Calculated properties

α-cristobalite SiO2(101) with 4.9 single silanols per nm², reaction O-BBr2* + H2O → O-BBr(OH)* + HBr (co-reactant's ligand exchange; following O-H* + BBr3 → O-BBr2* + HBr; the grafted B is bonded to one O of the surface), 1.63 nm² cell
functional: transition-state theory on RPBE//r2SCAN+rVV10
remark: r2SCAN+rVV10 missed its lab check on barriers
log10(r/s⁻¹) per free site from the gas at 1 Torr and 300 °C: 2.0
log10(r/s⁻¹) per free site from the gas at 1 Torr and 400 °C: 1.8
log10 of the rate constant (s⁻¹) for reaction from the adsorbed state at 100 °C: 9.2
log10 of the rate constant (s⁻¹) for reaction from the adsorbed state at 200 °C: 10.0
log10 of the rate constant (s⁻¹) for reaction from the adsorbed state at 300 °C: 10.4
log10 of the rate constant (s⁻¹) for reaction from the adsorbed state at 400 °C: 10.8

bare Ge(111), with adatoms and rest atoms (2×2), etch step SF4(g) → F (on 1 Ge) + SF3 (on 1 Ge) (SF4 breaking its S-F bond), in-plane cell area of 1.66 nm²
functional: transition-state theory on r2SCAN+rVV10
remark: not checked against measurements
log10(r/s⁻¹) for barrier crossing per vacant site from the gas at 1 Torr and 250 °C: 4.7
log10(r/s⁻¹) for barrier crossing per vacant site from the gas at 1 Torr and 600 °C: 3.5
log10 of the rate constant in s⁻¹ for reaction from the adsorbed state at 25 °C: 11.3
log10 of the rate constant in s⁻¹ for reaction from the adsorbed state at 250 °C: 11.8
log10 of the rate constant in s⁻¹ for reaction from the adsorbed state at 600 °C: 12.0